[rigid-ion Morse (force field)] O4 Si1 Ti1 in Cmmm: bulk modulus = 268 GPa
[PET-OMat-S (machine-learned potential)] Cu1 Li2 Ni5 in I4/mmm: bulk modulus = 130 GPa
[PBEsol] La1 Ni2 Si2 in I4/mmm: bulk modulus = 132 GPa
[PET-MAD-S 1.6 (machine-learned potential)] AlZrZnSn in Pmmm: bulk modulus = 92 GPa
[SOGGA] In1 Pt1 Zr1 in P6̄2m: bulk modulus = 161 GPa
[MACE-MPA-0 (machine-learned potential)] Au1 Cd1 Cs1 Te2 in Cmme: bulk modulus = 16 GPa
[PBEsol] Ba3 La4 O9 in R3: bulk modulus = 96 GPa
[MACE-MPA-0 (machine-learned potential)] LaCuAl2Ga in I4mm: bulk modulus = 76 GPa
[PBEsol] Al1 Ga3 N3 P1 in P3m1: bulk modulus = 142 GPa
[PET-OMAD-S (machine-learned potential)] Ge4 Se3 Sn1 Te2 in R3m: bulk modulus = 42 GPa
[PBEsol] Ca1 O1 Sr1 Te1 in P6₃mc: bulk modulus = 43 GPa
[PBEsol] Al4 As4 In1 P1 in R3m: bulk modulus = 71 GPa
[SevenNet-0 (machine-learned potential)] Al8 Cu1 Ti2 in P4/mmm: bulk modulus = 92 GPa
[PBEsol] Br1 Ca1 Cl1 I2 Rb2 in Immm: bulk modulus = 16 GPa
[LDA] Cs2 F6 Rb1 Rh1 in R3̄: bulk modulus = 49 GPa
[PET-OMAD-S (machine-learned potential)] Ca3 F3 N1 in Pm3̄m: bulk modulus = 77 GPa
[PBEsol] AlNiCu2 in Pmm2: bulk modulus = 167 GPa
[BEEF-vdW] As2 S1 Te2 in R3̄m: bulk modulus = 26 GPa
[PET-MAD-S 1.6 (machine-learned potential)] Ti3TaIn2 in P4/mmm: bulk modulus = 99 GPa
[PET-OMAD-S (machine-learned potential)] Cu2 S2 Se2 Sn1 Zn1 in P4̄2₁m, superlattice with 2/2 periodicity: bulk modulus = 69 GPa
[r2SCAN] As2 Bi1 Sc3 in P3̄m1: bulk modulus = 81 GPa
[BEEF-vdW] ordered In₀.₅Al₀.₅Cl₃ in C2: bulk modulus = 18 GPa
[PBEsol] Cd1 Hg2 S5 Zn2 in I4̄m2: bulk modulus = 67 GPa
[PET-OMat-S (machine-learned potential)] BaCaMg in I4mm: bulk modulus = 15 GPa